Simulation summary

Task: estimate the HSE06 result for RbTlTiO3 (space group Cmcm).
Answer: calculated band gap 4.15 eV

Q: What does r²SCAN give for Na2Cu(SO4)2·6H2O (space group P21/c)?
A: The energy above hull is 5 meV/atom, the cohesive energy is 3.87 eV/atom and the density is 2.28 g/cm³.